Computed values

We ran MS-PBEl on Br3LiSn(010) surface [P2_1/m] (6.5-Å-thick slab) (remark: doubtful: it includes the strain energy of another functional's geometry) and found that its surface energy per unit area is 0.12 J/m2.